Calculated properties

formula, functional, remark, result
4H-SiC grown at T = 1200 °C with anion share 1 and doped with Al to 10^19.5 cm^-3, our DFT code (r²SCAN), -, log₁₀(p/cm⁻³) 18.75; log₁₀ of the concentration of compensating charges in cm⁻³ 13.33; μ − μ_sat 0.0788 eV
"beryllium-doped GaSb with a dopant concentration of 10^19.75 cm⁻³, annealed at 550 °C after growth at 700 °C, an anion share of 0.9 and a hydrogen partial pressure of 10^−0.5 bar", HSE (33% exact exchange) defect energies in mass action, -, log₁₀(p/cm⁻³) 19.75; log₁₀ of the concentration of compensating charges in cm⁻³ 17.12; log10 dopant solubility [cm^-3] 20.23; μ − μ_sat -0.246 eV
"aluminum-doped 4H-SiC with a doping concentration of 10^17.5 cm⁻³, grown at 1950 °C, an anion share of 0.5 and a hydrogen pressure of 10^−1 bar", our DFT code (r²SCAN), "hydrogen from H2 or its compound with the anion, whichever gives it the lower chemical potential", log₁₀(p/cm⁻³) 17.09; acceptor binding energy 0.160 eV; μ − μ_sat -1.90 eV
GaSb grown at 700 °C (anion share 0.8) with Zn at a doping level of 10^20.36 cm⁻³, VASP (PBEsol with hybrid band edges), -, log₁₀(p/cm⁻³) 20.36; acceptor binding energy 0.0107 eV; log10 dopant solubility [cm^-3] 20.44; μ − μ_sat -0.0516 eV
silicon grown at 1015 °C with zinc and phosphorus doping concentrations of 10^16.95 and 10^16.56 cm⁻³, our DFT code (r²SCAN), -, log₁₀(p/cm⁻³) 16.71; μ − μ_sat 0.128 eV
"SnSe, doped with 10^18.92 cm⁻³ Na, grown at 340 °C with anion share 1", VASP (PBEsol with hybrid band edges), -, log₁₀(p/cm⁻³) 18.92; log₁₀ of the concentration of compensating charges in cm⁻³ 12.45; μ − μ_sat -0.171 eV
"Si, doped with 10^20.62 cm⁻³ Be, grown at 900 °C", our DFT code (r²SCAN), -, log₁₀(p/cm⁻³) 18.52; μ − μ_sat 0.713 eV
"InP, doped with 10^16.8 cm⁻³ Zn, grown at 620 °C with anion share 0.8", VASP (PBEsol with hybrid band edges), -, log₁₀(p/cm⁻³) 16.78; log₁₀ of the concentration of compensating charges in cm⁻³ 14.62; μ − μ_sat -0.253 eV
"solid solution of 47 mol% GaAs in InAs, Zn-doped at a level of 10^18.7 cm⁻³, grown under hydrogen (10^−1 bar, 900 °C, anion share 0.6) and thermally annealed at 400 °C", HSE (33% exact exchange) defect energies with PBEsol corrections in mass action, -, log₁₀(p/cm⁻³) 18.70
850 °C-grown Ge with 10^20.48/cm³ Ga doping, our DFT code (r²SCAN), -, log₁₀(p/cm⁻³) 20.48; acceptor binding energy 0.00847 eV
"solid solution of 50 mol% BP in BAs, Be-doped at a level of 10^19.2 cm⁻³, grown under hydrogen (10^−2 bar, 900 °C, anion share 0.5) and thermally annealed at 900 °C", VASP (PBEsol with hybrid band edges), -, log₁₀(p/cm⁻³) 19.20; acceptor binding energy 0.0633 eV; log10 dopant solubility [cm^-3] 18.79; μ − μ_sat 0.204 eV
GaSb grown at 700 °C (anion share 0.5) with Mg at a doping level of 10^17.9 cm⁻³, VASP (PBEsol with hybrid band edges), -, log₁₀(p/cm⁻³) 18.57; acceptor binding energy 0.0102 eV; μ − μ_sat -0.441 eV
GaAs grown at 520 °C (anion share 0.5) with Zn at a doping level of 10^18 cm⁻³, HSE (33% exact exchange) defect energies in mass action, -, log₁₀(p/cm⁻³) 17.92; log10 dopant solubility [cm^-3] 19.26; μ − μ_sat -0.408 eV
CuI grown at 350 °C (anion share 0.65) with Zn at a doping level of 10^16 cm⁻³, HSE (33% exact exchange) defect energies in mass action, -, log₁₀(p/cm⁻³) 19.75
"zinc-doped GaP with a dopant concentration of 10^18.3 cm⁻³, annealed at 475 °C after growth at 950 °C, an anion share of 0.33 and a hydrogen partial pressure of 10^−1 bar", VASP (PBEsol with hybrid band edges), -, log₁₀(p/cm⁻³) 18.16; log₁₀ of the concentration of compensating charges in cm⁻³ 14.85; log10 dopant solubility [cm^-3] 19.63; μ − μ_sat -0.499 eV
ZnTe grown at 1000 °C (anion share 0) with P at a doping level of 10^16.5 cm⁻³, our DFT code (r²SCAN), -, log₁₀(p/cm⁻³) 17.77; log₁₀ of the concentration of compensating charges in cm⁻³ 13.66; log10 dopant solubility [cm^-3] 20.34; μ − μ_sat -1.61 eV